DFT results

orthorhombic ordered Hf0.75Ti0.25O2 (No. 71) / DFT (r2SCAN) / cell volume per atom: 12.0 Å³/atom